Calculated properties

We ran DFT (PBE) on Al2C6Zr5 in P-3m1, #164 and found that its energy of formation is -0.66 eV/atom. We ran r2SCAN+rVV10 on Ac3InN in Pm-3m and found that its volume is 30.3 Å³/atom. We ran r2SCAN meta-GGA on cubic mercuric fluoride and found that its shear modulus is 19 GPa and its Young's modulus is 53 GPa. We ran r2SCAN+rVV10 on a (100)-oriented half-Heusler BiLuNi surface in F-43m, #216 (NM calculation) and found that its surface energy is 1.51 J/m2. When Li4TlSbO6 in C2/m is calculated with HSE06 hybrid DFT, the computed least direct gap is 3.20 eV. When a (101)-oriented CsF3Tl2 surface in P2_1/m, #11 is calculated with r2SCAN+rVV10, the surface energy is 0.23 J/m2. We ran HSE06 hybrid DFT on F6K3Rh in P2_1/c, #14 and found that its computed least direct gap is 4.71 eV. We ran r2SCAN+rVV10 on Nb4WTe2S2 in Cm and found that its density is 8.70 g/cm³, its energy above competing phases is 196 meV/atom, its cohesive energy is 5.74 eV/atom and its states at Fermi level is 0.54 per eV per atom. We ran r2SCAN+rVV10 on SnSe2 (tin diselenide) in P-3c1, #165 and found that its barrier to sliding is 0.44 meV/Å² and its barrier to sliding, at the harder gap if there are two is 0.44 meV/Å². When Ag3Te2 in P4/nmm is calculated with r2SCAN meta-GGA, the volume is 24.4 Å³/atom. When a (001)-oriented Ac2HgPd2 surface in Pmmn, #59 is calculated with r2SCAN+rVV10, the work function is 2.51 eV. We ran PET-MAD, on a structure that it relaxed and DFT didn't on the (100) surface of PdGa in P213 and found that its adsorption energy of C by a learned potential, which relaxed the structure is 3.76 eV, its adsorption energy of CH3 by a learned potential, which relaxed the structure is 0.64 eV and its adsorption energy of C less that of CH3 by a learned potential, which relaxed the structure is 3.13 eV. We ran r2SCAN+rVV10 on a (101)-oriented Ge2Pd2Sr surface in I4/mmm, #139 and found that its surface energy is 1.25 J/m2. We ran r2SCAN meta-GGA on L12 ZrAl3 in Pm-3m and found that its density is 4.19 g/cm³, its energy above competing phases is 24 meV/atom, its cohesive energy is 4.62 eV/atom and its states at Fermi level is 0.42 per eV per atom. Measurements on ZrAl3 (tetragonal, I4/mmm) find a density of 4.1 g/cm³. When 8e15 cm-3 doped 3C-GaN of thickness 10 µm is calculated with Band-to-band tunnelling model with HSE06 gap and PBE momentum matrix elements, the log10 of the tunnelling current at breakdown is -19.9 A/cm². When LaRuPO in P4/nmm is calculated with r2SCAN meta-GGA, the density is 6.84 g/cm³, the energy above competing phases is -131 meV/atom, the cohesive energy is 6.37 eV/atom and the states at Fermi level is 0.30 per eV per atom. When Th2PaO5Te in P4/nmm is calculated with r2SCAN+rVV10, the volume is 17.0 Å³/atom. When Cu8Ir in I4/mmm, #139 is calculated with r2SCAN meta-GGA, the net moment is 0.00 μB/atom. We ran r2SCAN+D4 on PbFCl-type zirconium oxysulfide and found that its computed least direct gap is 1.17 eV. We ran RPBE on Cu/Ni(111), 220 °C, 100 Pa and found that its lowest exchange energy with the second layer is 0.28 eV, its barrier of O + H is 1.10 eV and its barrier of OH + H is 0.97 eV. We ran VASP (PBE+U) on Pd(100)|MgO|NiO|NiO at +1.5% strain and found that its work function is 3.88 eV, its ordering energy is 64.6 meV, its film's stress is -11.0 N/m and its work of separation is 0.723 J/m². When Bi2Co3SnZr3 in I-4m2, #119 is calculated with r2SCAN meta-GGA, the volume is 19.6 Å³/atom. When Pd6Ge2P in P-6 is calculated with r2SCAN meta-GGA, the energy of formation is -0.51 eV/atom. We ran r2SCAN meta-GGA on SrRh2Ge2 in I4/mmm and found that its volume is 19.1 Å³/atom. When a 4H-SiC sample with 10^17.8 aluminum impurity atoms per cubic centimeter, grown at an anion share of 1 and a temperature of 1600 °C is calculated with HSE06 defect energies in mass action (remark: an upper limit), the log10 of the compensating charge per cm³ is 12. We ran DD-r2SCANH with spin-orbit coupling on Tl3BiO3 in Cm and found that its computed band gap is 1.42 eV. We ran r2SCAN meta-GGA on In2Ni in I4/mcm, #140 and found that its net moment is 0.00 μB/atom. When Si4TaW in P6_422, #181 is calculated with r2SCAN meta-GGA, the energy of formation is -0.34 eV/atom. When AlLiO4Ti in P4_122, #91 is calculated with r2SCAN+rVV10, the volume is 9.7 Å³/atom. We ran r2SCAN meta-GGA on half-Heusler zirconium nickel tin and found that its energy of formation is -0.75 eV/atom. We ran r2SCAN hyperfine tensors on a charge-neutral SV centre with a single back-site germanium in 3C-SiC with 1.1% carbon-13 and 0.56% silicon-29 and found that its nuclear memories per centre is 0.213. When a (11-1)-oriented PtSi51 surface in P1, #1 is calculated with r2SCAN meta-GGA, the surface energy is 1.63 J/m2.